Simulation summary

compound & space group & system & theory & surface energy [J m⁻²] \\
\hline
aluminum trifluoride (AlF$_3$) & Cmcm, No. 63 & (0 1 0) slab & r2SCAN meta-GGA & 0.89 \\
ordered CdSe$_{0.25}$S$_{0.75}$ & P-43m, No. 215 & (3 3 1) slab & r2SCAN+rVV10 & 0.68 \\
Cd$_2$SnSe$_4$ & I-4, No. 82 & (1 1 0) slab & r2SCAN+rVV10 & 0.69 \\
Re$_3$Os$_{13}$ & Amm2, No. 38 & (0 1 1) slab & r2SCAN meta-GGA & 3.36 \\
GdMn6Ge6 & P6/mmm & (0001) surface & r2SCAN meta-GGA & 1.55 \\
HoTiFe$_8$Co$_3$ & Imm2, No. 44 & (1 0 1) slab & r2SCAN meta-GGA & 2.18 \\
Rb$_2$SiAs$_2$ & Ibam, No. 72 & (1 0 0) slab & r2SCAN meta-GGA & 0.23 \\
PrAsO4 & I41/a & (001) surface & r2SCAN meta-GGA & 0.87 \\
Hf2Se & P63/mmc & (0001) surface & r2SCAN meta-GGA & 1.26 \\
In2Zr5N3 & R-3m & (01-18) surface & r2SCAN meta-GGA & 1.64 \\
Zr$_3$ON & R-3, No. 148 & (10-11) slab & r2SCAN meta-GGA & 1.88 \\
InSn2Br5 & I4/mcm & (213) surface & r2SCAN+rVV10 & 0.24 \\